* gaseous ZrH2Cl, name: chlorodihydridozirconium: binary-encounter-Bethe (BEB) theory on Hartree-Fock orbitals with an ωB97M-V threshold (remark: not checked against measurements; Hartree-Fock's electronic state may differ from DFT's; a structure keeps a stray imaginary mode) peak total electron-impact ionization cross section 8.87 Å², electron energy at the peak of the ionization cross section 64 eV
* the gas-phase dissociation nacnac⁻ → CH3NC(CH3)CHC(CH3)N + CH3⁻, parent molecule: the neutral radical of the N,N'-dimethyl-2,4-pentanediiminato ligand: ωB97M-V//ωB97X-D3(BJ) (remark: not checked against measurements) dissociation energy at 0 K 4.68 eV
* gaseous HOI, name: hypoiodous acid: r²SCAN-D4//ωB97X-D3(BJ) (remark: not checked against measurements) vertical ionization energy 9.60 eV, adiabatic ionization energy 9.57 eV, vertical electron affinity 0.72 eV, adiabatic electron affinity 1.87 eV, anion vertical detachment energy 2.99 eV
* complex of one oxygen vacancy and 2 fluorine atoms near the a-Al2O3/a-InGaZnO4 interface, 2.0 Å into the amorphous Al2O3 from interface 2: HSE06 (remark: one site in one model; a lower structure may be missing; not checked against measurements) passivation reaction energy (negative if exothermic) exchanging atoms with F2 molecules (Fermi level at mid-gap of amorphous InGaZnO4) -4.66 eV, passivation reaction energy (negative if exothermic) from 2 HF, releasing H2 (Fermi level at mid-gap of amorphous InGaZnO4) 1.15 eV